formula  symmetry  case  method  remark  result  expt.
CaCuBN  No. 129  Vac_B×, 32-atom cell, μi = μi(pure element)  rev-vdW-DF2  doubtful: it includes the strain energy of another functional's geometry  formation energy 2.44 eV  -
Al2B4N5As  No. 8  Vac_N× (site 1 of 5), 24-atom cell, μi = μi(pure element)  MACE-MPA-0 (machine-learned potential)  -  formation energy 3.28 eV  -
ZrTaRu  No. 107  (110) slab, film 11.3 angstroms in thickness  r2SCAN  -  computed VBM–CBM gap 0.00 eV  -
CaPd2NiGa4  No. 166  -  vdW-DF2  -  electronic density of states near the Fermi level (within about 0.4 eV) 0.389 states/eV per atom  -
CuSiAsS  No. 160  (11-20) slab, film 7.5 angstroms in thickness  r2SCAN  -  computed minimum vertical band gap 0.922 eV  -
Sr3P2  P-3m1  -  LDA  -  computed minimum vertical band gap 1.052 eV  -
SnSi3C2Ge2  No. 5  Vac_Sn×, 32-atom cell, μi = μi(pure element)  LDA  doubtful: it includes the strain energy of another functional's geometry  formation energy 2.44 eV  -
Ta2NbO6  No. 136  -  HSE06  doubtful: a missing or small moment may come from starting with too little spin, or none  electronic density of states near the Fermi level (within about 0.4 eV) 0.222 states/eV per atom  -
CaPdO3  No. 182  -  HSE06  -  computed largest energy gap near the Fermi level 3.314 eV; computed electronic gap between occupied and empty levels 3.314 eV  -
MgPt4Pd4  No. 139  -  MACE-MPA-0 (machine-learned potential)  -  bulk modulus K 177 GPa  -
Ba4In2O  No. 141  Si_In, substitution level 1/8  HSE06  -  electronic density of states near the Fermi level (within about 0.4 eV) 0.276 states/eV per atom  -
Pb4AsI5  No. 12  (100) slab, film 9.6 angstroms in thickness  HSE06  -  E_vac − E_CBM 3.86 eV  -
Mg6CrNiO8  No. 123  Ni_Mg× (site 2 of 3), 32-atom simulation cell  PBEsol+DMFT  -  maximum PM-phase persistent d-shell moment 3.852 Bohr magnetons; largest instantaneous d-shell magnetic moment 3.919 Bohr magnetons  -
Sr4CaTe5  I4/mmm  (110) surface, 9.8 Å film  HSE06  -  E_vac − E_VBM 4.97 eV  -
Hf3Ni4Si4  No. 71  Vac_Hf× (12-fold site), 33-atom cell, μi = μi(pure element)  r2SCAN  -  formation energy 4.19 eV  -
K2S2O5  No. 11  H_O (site 1 of 3), substitution level 1/20  HSE06  -  computed largest energy gap near the Fermi level 2.741 eV; computed electronic gap between occupied and empty levels 2.741 eV; total spin moment per cell 1 Bohr magnetons; maximum atom-resolved spin moment 0.168 Bohr magnetons  -
CrAuSe4  P2/m  neutral Au vacancy, 24-atom cell  M06  doubtful  total spin moment per cell 0.000 Bohr magnetons; maximum atom-resolved spin moment 3.326 Bohr magnetons  -
Ga4As3Sb  No. 121  -  PBEsol  -  computed electronic gap between occupied and empty levels 0.171 eV  -
AlB2-type MgB2  No. 191  (10-11) slab, film 12.7 angstroms in thickness  HSEsol  -  computed VBM–CBM gap 0.00 eV  bulk MgB2 (P6/mmm): band gap 0 eV (a metal, no gap)
Ba2PtPdGa6  No. 166  Hg_Ga, substitution level 1/18  PBEsol  -  substitutional energy 0.29 eV  -
La2Cu3MnGe4  No. 115  Vac_La×, 30-atom simulation cell  r²SCAN+rVV10  -  electronic density of states near the Fermi level (within about 0.4 eV) 0.364 states/eV per atom; spin polarisation near the Fermi level 14.71 %; total spin moment per cell 11.33 Bohr magnetons; maximum atom-resolved spin moment 3.875 Bohr magnetons  -
MgGa2Al2  No. 139  Vac_Mg×, 45-atom cell, μi = μi(pure element)  r²SCAN+SOC  doubtful: it includes the strain energy of another functional's geometry  formation energy 0.52 eV  -
Sr3Ca5  R-3m  (11-20) surface, 6.0 Å film  HSE06  -  computed VBM–CBM gap 0.00 eV  -
Sc5SbSe5  No. 12  (100) slab, film 11.5 angstroms in thickness  TM  -  electronic density of states near the Fermi level (within about 0.2 eV) 0.544 states/eV per atom  -